Simulation summary

Q: What does r2SCAN-D4//ωB97X-D3(BJ) give for the CH2C(O)OH⁺ (rearranged) + H + 2e⁻ channel in the electron ionization of gas-phase AcOH (parent molecule: acetic acid)?
A: The thermochemical threshold Eth(0 K) is 12.43 eV.

Q: What does r2SCAN-D4//ωB97X-D3(BJ) give for the gas-phase ion-pair formation e⁻ + AlMe2(NMe3) → AlMe(NMe3)⁺ + CH3⁻ + e⁻ (remark: not checked against measurements)?
A: The thermochemical threshold Eth(0 K) is 8.28 eV.